DFT results

## gas-phase reaction SiCl(CH3)3 + cyclo[CH2SiH2CH2SiH2] → Si(CH3)3(CH2SiH2CH2SiH2Cl), second reactant: a molecular model of a carbosilane ring of two Si; surface modeled: a low-k organosilicate
ωB97X-D3(BJ) results
length of the reacting Si–Cl bond in the first reactant: 2.08 Å
BO_Mayer(Si–Cl) of the reacting bond in reactant 1: 1.09
first reactant's Hirshfeld charge on silicon: 0.39 e
d(Si–C) of the reacting bond in the second reactant: 1.89 Å
Si–C Mayer bond order in the second reactant (reacting bond): 1.03
partial atomic charge (Hirshfeld) on the reacting silicon of the second reactant: 0.34 e

## RuAl in Pm$\bar{3}$m, hop of a host Al atom into an adjacent Al vacancy, 2.98 Å jump with fractional vector 1, 0, 0
GGA-PBEsol results
remark: not checked against measurements; not relaxed in its magnetic state
saddle-point energy relative to the initial state: 2.33 eV

## ZrN in Fm$\bar{3}$m, Ru at the Zr position, rich limits set by the pure elements or spontaneous vacancies, ignoring other compounds
PBEsol on r2SCAN geometries results
remark: not checked against measurements
dissolution energy of Ru from bulk Ru (Zr-rich): 4.81 eV
dissolution energy of Ru from bulk Ru (N-rich): 1.83 eV

## α-Al$_2$O$_3$, Pb at the Al position, charge +1, no free-carrier scattering, 1e20 defects/cm³
PBEsol (partly with r2SCAN force constants) + T-matrix and Boltzmann transport results
remark: the same calculation in r2SCAN missed its lab check on dopants that give free carriers
mean rate of pure mass-difference scattering of phonons by defects at 2 THz: 7.4 ns⁻¹
mean rate of pure mass-difference scattering of phonons by defects at 3 THz: 180 ns⁻¹
mean rate of pure mass-difference scattering of phonons by defects at 4 THz: 410 ns⁻¹
mean rate of pure mass-difference scattering of phonons by defects at 6 THz: 70 ns⁻¹
mean rate of pure mass-difference scattering of phonons by defects at 8 THz: 65 ns⁻¹
mean rate of pure mass-difference scattering of phonons by defects at 12 THz: 39 ns⁻¹

## single Cu adatom on Cu(100) under 3% biaxial tensile strain
GGA-PBEsol results
remark: not checked against measurements
ΔE$_{hop}$, easy direction: 0.695 eV
E$_a$ (exchange mechanism, adatom with surface atom): 0.613 eV

## gas-phase oxidative addition Ru(cymene) + H2 → RuH2(cymene), cymene: p-cymene
ωB97X-D3(BJ) (ωB97X-V for some structures) results
transition-state entropy at 298 K and 1 bar (relative to the separated reactants, triplet path, step 2 of 2): -111.2 J/(mol K)
zero-point contribution to the transition-state enthalpy (relative to the separated reactants, triplet path, step 2 of 2): 8.5 kJ/mol

## bare W(110) slab, reaction HfCp(NMe2)3 → C11H22HfN3* + H* (by C-H scission; HfCp(NMe2)3 = (cyclopentadienyl)tris(dimethylamido)hafnium) at a full inhibitor layer of benzenethiol (bound by PhSH → C6H5* + S* + ½ H2; 2.0 per nm²), 1.48 nm² cell, gas at 10 Pa
transition-state theory on r2SCAN+rVV10 results
remark: not checked against measurements; with estimated vibrations
activation energy of the reaction from the adsorbed state, from the local Arrhenius slope at 250 °C: 0.46 eV
log10 of the attempt frequency for reaction from the adsorbed state in s⁻¹ at 250 °C: 8.2
log10(k/s⁻¹) from the adsorbed state at 250 °C: 3.7
log10 of the reaction probability per impingement at T = 250 °C: -6.4

## amorphous In-Ga-Zn oxide (In:Ga:Zn = 2:1:1), O atom (bonded to 1 In and 3 Zn; 3.94 Å from the defect) at interstitial H (charge +1; as a hydroxyl; nearest metals Zn at 2.5 Å, In at 2.6 Å, In at 2.7 Å, In at 2.9 Å and In at 3.2 Å)
HSE06 on r2SCAN geometries results
remark: such values missed their lab check; a learned potential made the glass
¹⁷O quadrupolar coupling constant C_Q: -2.66 MHz

## SiH adsorbed on Ru(10$\bar{1}$1), 0.93 nm² cell
rev-vdW-DF2 results
E$_f$ per adsorbate at 15.1 nm⁻² (average, referenced to SiH$_4$(g) and H$_2$(g)): -1.51 eV

## low-density a-InGaZnO$_4$ (ρ = 5.24 g/cm³), Zn atom (bonded to 4 O; 3.74 Å from the defect) at an O vacancy (charge 0; the missing O was bonded to 1 In, 2 Ga and 1 Zn; nearest metals Zn at 1.7 Å, Ga at 1.8 Å, Ga at 1.9 Å, In at 2.5 Å and Zn at 3.7 Å)
HSE06 on r2SCAN geometries results
remark: such values missed their lab check; a learned potential made the glass
⁶⁷Zn quadrupolar coupling constant C_Q: 23.3 MHz

## bare (001) surface of monoclinic WO$_3$, etch step COF2(g) → COF (on 1 O) + F (on 1 W) (COF2 breaking its C-F bond), 1.08 nm² cell
ωB97M-V//r2SCAN+rVV10 results
remark: not checked against measurements
E$_{ads}$ before reaction (negative = bound): -0.77 eV
reaction energy relative to the separated reactants: -0.13 eV

## Si, Al–vacancy defect pair (Al$_{\mathrm{Si}}$–V$_{\mathrm{Si}}$), charge -1, spin 1, about D3d symmetry, nucleus: Si with 4 Si at 2.34 to 2.36 Å, 2.35 Å from the atom with the most spin, mean of 12 alike
HSE06 hybrid DFT results
remark: the ground state is unsure
Voronoi spin population of the atom: 0.020 electrons
integrated p spin density inside the atomic PAW sphere: 0.006 electrons
atomic d spin population ρ$_d$ (PAW sphere): 0.002 electrons

## gaseous Co(PF3)2⁺, cation of: bis(trifluorophosphine)cobalt
ωB97M-V//ωB97X-D3(BJ) results
multiplicity of the most stable spin state: 3

## F occupying the oxygen site in amorphous 10:1:1 In-Ga-Zn oxide, mean over sites
DD-PBE0 results
remark: a learned potential made the glass; not checked against measurements; the sites that gave a value needn't be typical
reaction energy ΔE for V_O (charge 0) + ½F$_2$ → filled site (charge +1) with E$_F$ at the conduction band minimum (negative if favourable): -4.37 eV

## vacant O site with NH introduced, near the interface of amorphous SiO$_2$ on amorphous InGaZnO$_4$, 1.3 Å into the amorphous InGaZnO4 from interface 1
HSE06 hybrid DFT results
remark: one site in one model
total spin magnetic moment (q = 0): 0.00 Bohr magnetons

## ($\bar{1}$11) facet of monoclinic ZrO$_2$ hydroxylated to 4.5 bridging OH sites per nm², gain peak (mostly the antisymmetric C-H stretch of CH3 bonded to Si) in the infrared difference spectrum (after less before, reacting groups only, field normal to the surface, 20 cm-1 line width) of the step O-H* + SiMe3(NMe2) → O-SiMe3* + HNMe2, 1.3 nm² cell
r2SCAN+rVV10 results
remark: not checked against measurements; the product may have lower forms
IR intensity gain per cell, expressed as a single line of equal peak height: 17 km/mol

## gas-phase reaction Si(CH3)3(OCH3) + SiH(NH2)3 → SiH(CH3)3 + Si(NH2)3(OCH3), second reactant: a molecular model of a hydride on nitride; surface modeled: silicon nitride
transition-state theory with Eckart tunneling on PBE0-D3(BJ)//ωB97X-D3(BJ) results
remark: not checked against measurements
log10 of the high-pressure-limit rate constant (cm³ molecule⁻¹ s⁻¹) at 100 °C: -30.7
log10 of the high-pressure-limit rate constant (cm³ molecule⁻¹ s⁻¹) at 200 °C: -27.7
log10 of the high-pressure-limit rate constant (cm³ molecule⁻¹ s⁻¹) at 300 °C: -25.7
log10 of the high-pressure-limit rate constant (cm³ molecule⁻¹ s⁻¹) at 400 °C: -24.3

## a-GaZnO (Ga:Zn = 1:1), Ga atom (neighbours O at 1.83, 1.83, 1.84 and 1.88 Å; nearest metal Zn at 2.95 Å; 4.49 Å from the defect) at an O vacancy (charge +1; the missing O was bonded to 2 Ga and 1 Zn; nearest metals Zn at 1.5 Å, Ga at 1.8 Å, Ga at 3.0 Å, Ga at 3.1 Å and Ga at 3.3 Å)
HSE06 on r2SCAN geometries results
remark: not checked against measurements; a learned potential made the glass; this method's Ga and In couplings were 30 to 70% too small in two measured radicals; the isotropic part lacks core polarization; this form is never the stable one in HSE06
⁶⁹Ga Fermi-contact hyperfine constant: 52.1 MHz
⁶⁹Ga hyperfine tensor principal component with the smallest absolute value: 48.0 MHz
intermediate-magnitude ⁶⁹Ga A-tensor principal component: 48.9 MHz
gallium-69 principal hyperfine parameter A of largest magnitude: 59.4 MHz

## gaseous CF3, name: trifluoromethyl radical
ωB97X-D3(BJ) results
harmonic frequency 1 of 6 (lowest to highest): 507 cm-1
harmonic frequency 2 of 6 (lowest to highest): 509 cm-1
harmonic frequency 3 of 6 (lowest to highest): 704 cm-1
harmonic frequency 4 of 6 (lowest to highest): 1098 cm-1
harmonic frequency 5 of 6 (lowest to highest): 1273 cm-1
harmonic frequency 6 of 6 (lowest to highest): 1274 cm-1

## an In dangling bond (backed by two P and one O) near the interface of Al2O3 on In-terminated InP(001), 0.4 Å into the InP from interface 1, the upper cation-terminated (001) face of InP against Al2O3
HSE06 hybrid DFT results
remark: one site in one model; shallow levels aren't counted; includes a wider rearrangement of the stack
thermodynamically stable charge state for E$_F$ at the InP valence band maximum: 1 e
lowest-energy charge state with the Fermi level at the InP CBM: 0.00 e

## isolated neutral Br–In atom pair, lowest electronic state found, the interaction energy over the bare nuclei's repulsion
scalar-relativistic r2SCAN results
remark: not checked against measurements
screening function φ(2.2 Å): -0.000301

## gas-phase reaction GaCl2(OMe) → GaCl(OMe) + Cl
r2SCAN-D4//PBE0-D3(BJ) results
remark: not checked against measurements
bond-breaking enthalpy at 298 K: 402.8 kJ mol⁻¹

## the gas-phase dissociation PI2⁻ → PI⁻ + I
ωB97M-V//ωB97X-D3(BJ) results
remark: not checked against measurements
D(0 K): 2.61 eV

## amorphous organosilicate dielectric (SiCOH) averaging 0.33 methyl groups per silicon atom (simulated as Si$_{30}$C$_{10}$O$_{55}$H$_{30}$), one NO molecule, at one cell's bottleneck, in a ring of 12 Si and 12 O atoms, centred 1.24 Å from the nearest atom of the undisturbed glass, closest contact O to H 2.21 Å
r2SCAN+rVV10 results
remark: not checked against measurements; the glass is a bond-switching model; the search can miss sites where the gas takes an electron or reacts; the top is approximate, as no saddle converged
activation energy for permeation, from the gas phase to the top of the easiest path through the glass: 0.38 eV
E$_{TS}$ − E$_{min}$ for diffusion (TS: highest point of the easiest path through the glass, min: lowest-energy site): 0.68 eV
zero-point energy (ZPE) correction to the energy barrier for permeation: 0.04 eV

## rutile (TiO$_2$), interstitial Au atom
r2SCAN with HSE06 band edges results
remark: a lower state may be missing; spin-orbit coupling matters here, and is left out; less sure for a partly filled d or f shell; the host's gap is unsure
(3+/+) defect level above the top of the valence band: 1.87 eV
(3+/+) defect level below the bottom of the conduction band: 1.51 eV

## amorphous In-Ga-Zn oxide (In:Ga:Zn = 2:1:2), Zn atom (bonded to 4 O; 3.75 Å from the defect) at an O vacancy (charge 0; the missing O was bonded to 1 In, 1 Ga and 1 Zn; nearest metals Zn at 1.7 Å, In at 1.8 Å, Ga at 2.4 Å, Zn at 2.9 Å and In at 3.2 Å)
HSE06 on r2SCAN geometries results
remark: such values missed their lab check; a learned potential made the glass
⁶⁷Zn quadrupolar coupling constant C_Q: -18.1 MHz

## Zr/1H-WS$_2$ monolayer with one upper-face S monovacancy (one Zr atom, no substrate)
HSE06+rVV10 on r2SCAN+rVV10 geometries results
remark: not checked against measurements
out-of-plane diffusion barrier across the sheet from the top side, from the landing site: 6.92 eV
ΔE‡ for upward passage through the sheet, relative to the landing site on the lower face: 3.33 eV

## transition state for H penetration into the Pd(100) surface, 1.6 H atoms/nm², between its most stable site on the surface and that up to 2.15 Å deep
rev-vdW-DF2 results
vibrational wavenumber of H in the frozen host (lower of two modes normal to the path): 1094 cm-1
H vibrational frequency (higher of two transverse modes, frozen lattice): 1319 cm-1

## the aqueous cleavage of the B-O bond of B(OH)2-OPO(OH)2 (a cluster model of borophosphosilicate glass) by OH⁻, 3 further explicit waters, etchant at 1 mol/L, associative path
PBE0-D3(BJ)/SMD//B3LYP-D4 results
remark: this method missed its lab check; in ωB97M-V/SMD it lies below a neighboring minimum, so is no barrier from that side
ΔG‡(TS2, H transfer) measured from the separated reactants at 25 °C: -78.1 kJ mol⁻¹

## Cu$_2$O(100) surface bearing 5.6 bridging OH groups per nm², representing the native oxide of copper, (cyclopentadienyl)tris(dimethylamido)hafnium adsorbed, 1.43 nm² cell
r2SCAN+rVV10 results
supercell dipole moment change due to adsorption, positive when the positive end points to the vacuum: 0.36 e Å
zero-point correction to the adsorption energy, ΔE$_{ZPE}$: 0.03 eV
adsorption entropy ΔS$_{ads}$ at 250 °C and 1 bar, harmonic approximation: -225 J/(mol K)

## process GeF$_4$(g) + e⁻ → GeF$_3$(g) + F⁺(g) + 2e⁻
r2SCAN-D4//ωB97X-D3(BJ) results
remark: not checked against measurements
0 K thermochemical threshold energy: 22.69 eV

## gaseous AsOCl3, name: trichlorooxoarsenic
ωB97M-V//ωB97X-D3(BJ) results
O 2p AO contribution to the ionized MO (vertical ionization): 81 %
Cl 3p AO contribution to the ionized MO (vertical ionization): 15 %
root-mean-square radius of the orbital emptied on vertical ionisation: 1.4 Å